Simulation summary

formula  symmetry  system  theory  result  measured
tetrataenite (NiFe)  -  (110)-oriented surface, 10.5 Å thick  PBEsol  density of states within about 0.2 eV of the Fermi level 0.912 states/eV per atom; spin polarisation near the Fermi level -51.06 %; largest spin moment on one atom 2.901 μB  -
ordered PtS₀.₄Se₁.₆  P3̄m1, #164  Se_S×, relative to the pure elements, supercell of 45 atoms  PBE+D3(BJ)  formation energy 0.08 eV  -
CdI2-type hafnium disulfide  -  Sb_Hf, biaxial ε∥ = +3% on (0001), doping level 1/9  PBE+D3(BJ)  lattice constant a 3.706 Å; lattice constant c 5.673 Å; mean distance from the doped site to its 6 nearest neighbours 2.637 Å; change in volume per atom -0.985 %  -
In₂GaAsP₂  Cc, #9  -  r²SCAN0  calculated band gap 2.23 eV  -
In₃GaTeSe₃  P3m1, #156  -  PBE0  calculated band gap 1.77 eV  -
ilmenite CdSnO3  R-3  (11-20) surface, 5.5 Å film  PBE0@PBE  calculated smallest direct gap 3.510 eV  bulk CdSnO3 (ilmenite, R-3): band gap = 3.07 eV
CdZn2O3  P63mc  neutral O vacancy (next to 1 Cd and 3 Zn), 36-atom cell  PBEsol  mean outward shift of the defect site's first shell of neighbours -0.158 Å; largest shift of a host atom 0.478 Å  -
SrGe2  P-3m1  (11-20) surface, 4.1 Å film  r2SCAN  electron affinity 3.59 eV  -